Computed values

Rh (metallic rhodium) [Fm-3m], cleavage fracture along a (111) sheet of C_i defects, C areal density 4.0 nm⁻², i.e. 1 per 4 in-plane primitive cells, uncharged cell, interlayer spacing 2.19 Å at the cut | r2SCAN (remark: r2SCAN probably overstates the clean faces' magnetism) | cohesive stress at a rigid separation of 2.2 Å 3.85 GPa
a-In–Ga–Zn–O with cation ratio In:Ga:Zn = 1:3:6, O atom (bonded to 2 Ga and 1 Zn at 1.83 to 1.95 Å), pristine, quenched model 5 | r2SCAN with semicore states (remark: such values missed their lab check; a learned potential made the glass) | ¹⁷O C_Q 5.12 MHz
anatase (titanium(IV) oxide), H–Mg defect pair (Hᵢ–Mg_{Ti}), charge -1, C1 but nearly Cs symmetry, atom: the defect's H, with 1 O as neighbours | r2SCAN | single-atom spring constant k_max along the stiffest direction with all other atoms clamped 45.8 eV/Å² | self-force constant along the middle principal axis with the rest of the lattice frozen 3.20 eV/Å² | smallest eigenvalue of the on-site force-constant matrix with all other atoms held fixed 1.67 eV/Å² | ΔZPE (H − D, harmonic approximation) 90 meV
regular Si-Si bond + Cl near the SiO₂/Si(001) interface (model 2), in the silicon, 1.9 Å away from interface 1 | HSE06 (remark: one site in one model; the passivant doesn't stay bonded at the defect; the defect moves or rebonds away from this site; its rebonding leaves an atom further out short of a bond; this method missed its lab check) | (0/-1) charge transition level above the Si VBM 0.58 eV
zinc-blende GaAs [F-43m], O on As's site next to Si on As's site, charge -1, spin 1/2, about C1 symmetry, nucleus: Ga with 4 As at 2.44 to 2.46 Å, 4.03 Å from the atom with the most spin | DD-PBE0 on HSE06 geometries (remark: this charge is never the stable one; the isotropic part lacks core polarization) | Fermi contact term for ⁶⁹Ga 141 MHz | ⁶⁹Ga anisotropic hyperfine parameter b (A∥ = a + 2b) 5.22 MHz
Ge dangling bond back-bonded to three Ge atoms near the GeO₂/Ge(001) interface, 1.5 Å into the Ge from interface 2, total charge -1, reaction: Ge-H + H in a bond of the channel → bare Ge + H2 | HISS (remark: one path at one site in one model; the bonds that change differ from those named; may include a change elsewhere in the stack; not checked against measurements) | forward reaction barrier 1.68 eV
zinc-blende gallium monophosphide [F-43m], vacancy–Te defect pair (V_{P}–Te_{P}), minimum-energy configuration at every charge state | r2SCAN (remark: not checked against measurements) | ε(2+/0) − E_v 0.53 eV | dε(+2/0)/dP, referenced to the VBM -51 meV/GPa | ∂(E_CBM − ε(+2/0))/∂P 32 meV/GPa
pristine Al(110) after an uptake of 6.7 Cl atoms nm⁻², recoil ejection of Al from the surface, Al pushed directly away from the surface along its normal, 7 Al-Al and 2 Al-Cl bonds holding it, 2.08 Å beneath the uppermost atom, 0.90 nm² cell at 0 K | PBEsol on r2SCAN geometries (remark: the same calculation in r2SCAN missed its lab check on differences between elements' cohesive energies) | energy to remove a neutral Al atom to infinity without relaxation 4.56 eV
cubic BAs [F-43m], interstitial Cl, charge +1, no free-carrier scattering, 1e20 defects/cm³ | r2SCAN + T-matrix and Boltzmann transport (remark: this method missed its lab check on dopants that give free carriers; rough, as an atom is too loosely held to be harmonic) | mean phonon-defect scattering rate τ⁻¹ at 1.5 THz from the force-constant perturbation V_K alone 0.27 ns⁻¹ | mean phonon-defect scattering rate τ⁻¹ at 2 THz from the force-constant perturbation V_K alone 1.3 ns⁻¹ | mean phonon-defect scattering rate τ⁻¹ at 3 THz from the force-constant perturbation V_K alone 70 ns⁻¹ | mean phonon-defect scattering rate τ⁻¹ at 4 THz from the force-constant perturbation V_K alone 47 ns⁻¹ | mean phonon-defect scattering rate τ⁻¹ at 6 THz from the force-constant perturbation V_K alone 62 ns⁻¹ | mean phonon-defect scattering rate τ⁻¹ at 8 THz from the force-constant perturbation V_K alone 74 ns⁻¹
gas-phase ligand-exchange reaction WH₂(O)F₂ + BH₃ → WH₃(O)F + BH₂F | transition-state theory with Eckart tunneling on r2SCAN-D4//ωB97X-D3(BJ) (remark: not checked against measurements; in ωB97M-V at 300 °C it's limited by collisions, so only an upper bound; overstated, as the saddle lies below the reactants) | common logarithm of the high-pressure limiting rate coefficient in cm³ molecule⁻¹ s⁻¹ at 100 °C -9.2 | common logarithm of the high-pressure limiting rate coefficient in cm³ molecule⁻¹ s⁻¹ at 200 °C -9.2 | common logarithm of the high-pressure limiting rate coefficient in cm³ molecule⁻¹ s⁻¹ at 300 °C -9.1 | common logarithm of the high-pressure limiting rate coefficient in cm³ molecule⁻¹ s⁻¹ at 400 °C -9.1
hexagonal La2O3 [P-3m1], Al on La's site next to Y on La's site, charge 0, C1 but nearly Cs symmetry, local vibrational mode: the highest of 4, mainly a stretch of O-Al | r2SCAN (remark: its lab check passed, but had no case like this) | ¹⁶O → ¹⁸O isotope shift of the harmonic frequency for an O atom 1.78 Å from the defect Al atom -6.8 1/cm
the aqueous conversion of [Pd(C2H6NO)(H2O)2]⁺ (square planar, singlet, ligand bound by 1 alcohol O and 1 amine N) to [Pd(C2H7NO)(OH)(H2O)2]⁺ (square planar, singlet, ligand bound by 1 amine N, protonated at alcohol O), balanced by liquid water; ligand, in any protonation state: ethanolamine | PBE0-D3(BJ)/SMD//B3LYP-D4 with no outer waters (remark: not checked against measurements) | ΔG° at 25 °C 14.5 kJ/mol
O vacancy near an interface of the Hf₀.₅Zr₀.₅O₂/SiO₂/Si(001) stack, 4.6 Å into the amorphous Hf0.5Zr0.5O2 from interface 2, the first interface of SiO2 with Hf0.5Zr0.5O2, at a site bonded to 2 Hf + 1 Zr, Fermi level at the VBM of Si, against O2 molecules | HISS (remark: one site in one model; not converged with the cell's size; not checked against measurements) | E_form(q = +1) 4.84 eV
interstitial oxygen near the interface of SiO₂ with Si₀.₇₅Ge₀.₂₅(001) pseudomorphically strained to Si, 1.7 Å into the Si₀.₇₅Ge₀.₂₅ from interface 1, 3 Si neighbours at charge +2, 2 Si at charge 0 | HSE06 (remark: one site in one model; one charge is only metastable; its rebonding leaves an atom further out short of a bond; this method missed its lab check) | ε(+1/0) − E_VBM, Si₀.₇₅Ge₀.₂₅ -1.34 eV | depth of the (+1/0) level below the Si₀.₇₅Ge₀.₂₅ conduction band minimum 2.25 eV | (+1/0) charge transition level above the VBM of amorphous SiO₂ 2.40 eV | thermodynamic transition level (+1/0), energy below the conduction band minimum of amorphous SiO₂ 5.07 eV
4H-carborundum, Ag-for-Si substitution, 4H polytype, charge 0, spin 3/2, on the hexagonal site of Si, about C3v symmetry, nucleus: Ag with 4 C at 2.14 to 2.15 Å, part of the defect and with the most spin | r2SCAN on HSE06 geometries | Voronoi spin population of the atom 0.463 electrons
first transition state for breaking the Si-N bond of the cluster Si(OH)₂F-NHSiH₃ (modelling silicon nitride) with HF₂⁻ and NH₄⁺ in water, 3 further explicit waters, etchant at 1 mol/L, its parts already together, associative path; at this point: Si-F forms | B3LYP-D4/C-PCM | interatomic distance r(Si-N) for the bond to the departing group 1.708 Å | imaginary-mode frequency ν_i (magnitude) 144 1/cm | r(Si–F, forming) 2.235 Å | angle θ between the incipient bond and the bond to the leaving group (LG) 80 deg